Computed values

r²SCAN run on Ni4LuAs2 (space group P42/mnm) finished: average Bader volume per Lu atom = 13.6 Å³, average Bader volume per Ni atom = 11.7 Å³, average Bader volume per As atom = 17.1 Å³
r²SCAN run on Zn2Ni15Y2 (space group R-3m) finished: magnetic moment on the yttrium atom = -0.07 μ_B
r²SCAN run on Zr6In2S (space group Fm-3m) finished: mean Bader effective charge Q_B of Zr = 0.74 e, mean Bader effective charge Q_B of In = -1.24 e, mean Bader effective charge Q_B of S = -1.93 e
r²SCAN+U run on Li4Cu3Cr3Te2O16 (space group P1) finished: mean Bader effective charge Q_B of Li = 0.90 e, mean Bader effective charge Q_B of Cu = 1.24 e, mean Bader effective charge Q_B of Cr = 1.93 e, mean Bader effective charge Q_B of Te = 3.37 e, mean Bader effective charge Q_B of O = -1.24 e
r²SCAN run on Cu2ScLaAs4 (space group P4mm) finished: Drude plasma frequency = 5.01 eV, root-mean-square Fermi velocity = 9.48 ×10⁵ m/s, product of electrical resistivity ρ and carrier mean free path λ = 20.8 ×10⁻¹⁶ Ω m², ħω_p,min = 1.13 eV, maximum plasma energy ħω_p = 6.09 eV, ρ_0λ along the best axis = 14.2 ×10⁻¹⁶ Ω m²
r²SCAN run on Al3NaCs2F12 (space group R-3m) finished: m*_DOS (electrons) = 0.50 m_0, conduction-band effective DOS at 300 K = 8.8e+18 per cm³, energy distance from the lowest conduction band to the next = 1.70 eV, m_h = 16 m_0, m*_DOS,h = 25 m_0, N_v at 300 K = 3.2e+21 per cm³
r²SCAN run on Ga5Pd2La4 (space group P2/m) (remark: metallic, and in good metals electrons carry most of the heat) finished: ratio of bulk to shear moduli (K/G) = 2.85, longitudinal elastic wave velocity (v_l) = 3.66 km s⁻¹, shear sound velocity = 1.79 km s⁻¹, Debye velocity = 2.01 km s⁻¹, θ_D = 207 K, lower limit of lattice thermal conductivity = 0.48 W/(m·K)
r²SCAN run on ZnTi4Hf (space group P4/mmm) finished: CIELAB lightness L* = 78, CIE 1976 a* coordinate = 4, CIELAB yellow-blue coordinate b* = 5, chroma C* = 6